First-principles data

At the r2SCAN level, an O atom (bonded to 2 Ga and 1 Zn; 3.79 Å from the defect) at interstitial H (charge -1; as a hydroxyl; nearest metals Zn at 2.5 Å, In at 2.8 Å, Ga at 2.9 Å, In at 2.9 Å and Ga at 3.5 Å) in amorphous InGaZnO₄ with a low mass density of 4.75 g cm⁻³ (remark: such values missed their lab check; a learned potential made the glass; it may ionize in a larger cell; metals trap two of the electrons, and in HSE06 such forms are almost never as stable as charge +1; includes a lasting rearrangement of the glass) shows a C_Q (e²qQ/h) of ¹⁷O of 5.13 MHz and a quadrupolar asymmetry of 0.23.